First-principles data

Compound	Case	Functional	Remark	Result
interstitial hydrogen in an m-ZrO2(010) stack contacted on both sides by TiN(001) electrodes, with an O excess of 5.5 nm⁻²	2.0 Å from the terminating plane of the electrode at interface 1, density per area 9.2×10¹³ cm⁻²	HSE06 hybrid DFT	one site in one model	ΔN_Bader of the electrode due to the defect (positive for electrons gained) 0.39; net atomic charge of H from Bader analysis 0.60 e
an O vacancy in a stack of monoclinic HfO2(010) between TiN(001) electrodes with 3.7 more O per nm²	2.0 Å from the electrode's outer plane at interface 1, at a site bonded to 2 Hf + 1 Ti, 9.4×10¹³ per cm²	r2SCAN meta-GGA	one site in one model; only metastable here	ΔN_Bader of the electrode due to the defect (positive for electrons gained) 0.95; shortest cross-vacancy Hf-Hf distance 3.71 Å
O vacancy in a stack of amorphous Al2O3 sandwiched between TiN(001) electrodes	distance to the outermost electrode plane 2.2 Å, interface 1, neighbours: 3 Al, 1 Ti, sheet density 8.6×10¹³ cm⁻²	r2SCAN meta-GGA	one site in one model	ΔN_Bader of the electrode due to the defect (positive for electrons gained) 0.16; shortest cross-vacancy Al-Al distance 2.93 Å
interstitial hydrogen in an a-HfO2 stack contacted on both sides by Ti3AlC(001) electrodes	0.9 Å from the terminating plane of the electrode at interface 1, density per area 7.2×10¹³ cm⁻²	HSE06 hybrid DFT	one site in one model; run without spin	ΔN_Bader of the electrode due to the defect (positive for electrons gained) -0.70; net atomic charge of H from Bader analysis -0.81 e
Cl on O's site in a stack of orthorhombic Hf0.5Zr0.5O2 between W(001) electrodes	2.3 Å from the electrode's outer plane at interface 1, at a site bonded to 2 Hf + 1 W, 7.5×10¹³ per cm²	r2SCAN meta-GGA	one site in one model	ΔN_Bader of the electrode due to the defect (positive for electrons gained) 0.28; shortest bond length of the Cl atom, to W 2.45 Å; net atomic charge of Cl from Bader analysis -0.78 e
an O vacancy in a stack of orthorhombic Hf0.5Zr0.5O2 between TiN(111) electrodes	1.4 Å from the electrode's outer plane at interface 2, at a site bonded to 2 Hf + 3 Ti, 6.3×10¹³ per cm²	DFT (PBEsol)	one site in one model	ΔN_Bader of the electrode due to the defect (positive for electrons gained) 0.66
interstitial O in a stack of amorphous Al2O3 between Ru(0001) electrodes	1.4 Å from the electrode's outer plane at interface 1, 10.5×10¹³ per cm²	r2SCAN meta-GGA	one site in one model	ΔN_Bader of the electrode due to the defect (positive for electrons gained) -1.03; shortest bond length of the O atom, to Al 1.71 Å; net atomic charge of O from Bader analysis -1.34 e
extra N atom at an interstitial site in a stack of monoclinic HfO2(010) between W(110) electrodes	1.3 Å from the terminating plane of the electrode at interface 1, density per area 9.4×10¹³ cm⁻²	LAK	one site in one model	ΔN_Bader of the electrode due to the defect (positive for electrons gained) -1.35; net atomic charge of N from Bader analysis -1.66 e
Mo on Al's site in a stack of amorphous Al2O3 between Mo(110) electrodes	2.3 Å from the electrode surface plane at interface 1, coordinated by 4 O, 8.9×10¹³ cm⁻²	DFT (PBEsol)	one site in one model; the defect moves or rebonds away from this site; includes another atom's leaving its site	ΔN_Bader of the electrode due to the defect (positive for electrons gained) 0.15; net atomic charge of Mo from Bader analysis 1.52 e
F_i defect in an MIM stack, Pt(111)/a-HfO2/Pt(111)	1.9 Å from the terminating plane of the electrode at interface 1, density per area 9.9×10¹³ cm⁻²	DFT (PBEsol)	one site in one model; only metastable here	ΔN_Bader of the electrode due to the defect (positive for electrons gained) -0.47; net atomic charge of F from Bader analysis -0.75 e
F_O in an amorphous-Ta2O5 stack with TiN(001) electrodes on both sides	distance to the outermost electrode plane 2.0 Å, interface 1, neighbours: 2 Ta, 1 Ti, sheet density 8.6×10¹³ cm⁻²	HSE06 hybrid DFT	one site in one model; includes another atom's leaving its site	ΔN_Bader of the electrode due to the defect (positive for electrons gained) 0.39; net atomic charge of F from Bader analysis -0.81 e
Si on Hf's site in a stack of amorphous HfO2 and amorphous SiO2 between TiN(001) electrodes with 1.7 more O per nm²	3.4 Å from the electrode's outer plane at interface 1 (with the amorphous HfO2), in the amorphous HfO2, at a site bonded to 1 N + 6 O, 8.6×10¹³ per cm²	r2SCAN meta-GGA	one site in one model	ΔN_Bader of the electrode due to the defect (positive for electrons gained) -0.03; shortest bond length of the Si atom, to O 1.62 Å; net atomic charge of Si from Bader analysis 3.29 e
interstitial H atom in a stack of amorphous SiO2 between two Ru(0001) electrodes, with 1.1 excess O atoms per nm²	interface 1, 6.2 Å from the electrode's outer plane, in the amorphous SiO2 film, 10.5×10¹³ /cm²	HSE06 hybrid DFT	one site in one model; the defect moves or rebonds away from this site; run without spin	ΔN_Bader of the electrode due to the defect (positive for electrons gained) -0.62; shortest bond length of the H atom, to Si 1.46 Å; net atomic charge of H from Bader analysis -0.69 e
La substituting for Al in a stack of amorphous Al2O3 sandwiched between W(110) electrodes, with 6.2 nm⁻² of excess O	2.9 Å from the electrode surface plane at interface 1, coordinated by 4 O, 8.8×10¹³ cm⁻²	HSE06 hybrid DFT	one site in one model	ΔN_Bader of the electrode due to the defect (positive for electrons gained) 0.25; net atomic charge of La from Bader analysis 2.15 e
O interstitial in a TaN(001)/monoclinic HfO2(001)/TaN(001) stack	1.9 Å from the terminating plane of the electrode at interface 1, density per area 7.5×10¹³ cm⁻²	DFT (PBEsol)	one site in one model; the defect moves or rebonds away from this site	ΔN_Bader of the electrode due to the defect (positive for electrons gained) 0.00; net atomic charge of O from Bader analysis -1.24 e
substitutional F on the O site in the TaC(001)/m-HfO2(001)/TaC(001) metal–insulator–metal stack	distance to the outermost electrode plane 2.1 Å, interface 1, neighbours: 2 Hf, 1 Ta, sheet density 7.5×10¹³ cm⁻²	LAK	one site in one model; only metastable here	ΔN_Bader of the electrode due to the defect (positive for electrons gained) 0.34; net atomic charge of F from Bader analysis -0.83 e